First-principles data

compound & space group & case & method & remark & result \\
\hline
beta-silicon nitride & P6_3/m & boron dopant on a silicon site paired with hydrogen at an interstitial site, spin state with total moment 1 μB for defect charge -1 and 0 μB for defect charge -2, metastable form of the defect at charge -2 & HISS & one charge is never the lowest (negative U); it has rearranged away from the named sites; the pair isn't bound at some charges; such values missed their lab check & relaxation energy (charge -1, from the geometry of charge -2) 2.41 eV; relaxation energy (charge -2, from the geometry of charge -1) 1.73 eV \\
4H-SiC & P63mc & F on C's site next to a vacancy of Si, on the hexagonal site of Si and the quasi-cubic site of C, net spin 1 μB at charge -2 and 0 μB at charge -3, in a metastable form at charge -3 & r2SCAN & such values missed their lab check & relaxation energy (charge -2, from the geometry of charge -3) 0.32 eV; Huang Rhys factor (charge -2, from the geometry of charge -3) 5.0; effective phonon energy (charge -2, along the -2/-3 configuration coordinate) 54 meV; relaxation energy (charge -3, from the geometry of charge -2) 0.38 eV; Huang Rhys factor (charge -3, from the geometry of charge -2) 5.7; effective phonon energy (charge -3, along the -2/-3 configuration coordinate) 59 meV \\
baddeleyite-type hafnia & - & nitrogen dopant on an oxygen site, O site, CN = 3 (Hf), d_avg = 2.08 Å, M = 1 μB (q = +4), 0 μB (q = +3), metastable at q = +3 & HISS & it has rearranged away from the named sites; one charge is never the lowest (negative U); such values missed their lab check & relaxation energy (charge +4, from the geometry of charge +3) 1.94 eV; Huang Rhys factor (charge +4, from the geometry of charge +3) 57; effective phonon energy (charge +4, along the +4/+3 configuration coordinate) 31 meV; relaxation energy (charge +3, from the geometry of charge +4) 1.88 eV; Huang Rhys factor (charge +3, from the geometry of charge +4) 40; effective phonon energy (charge +3, along the +4/+3 configuration coordinate) 43 meV \\
wurtzite GaN & P63mc & interstitial N, net spin 2 μB at charge +1 and 1 μB at charge 0 & DD-r2SCAN & such values missed their lab check & relaxation energy (charge +1, from the geometry of charge 0) 1.05 eV; Huang Rhys factor (charge +1, from the geometry of charge 0) 28; effective phonon energy (charge +1, along the +1/0 configuration coordinate) 34 meV; relaxation energy (charge 0, from the geometry of charge +1) 0.89 eV; Huang Rhys factor (charge 0, from the geometry of charge +1) 23; effective phonon energy (charge 0, along the +1/0 configuration coordinate) 35 meV \\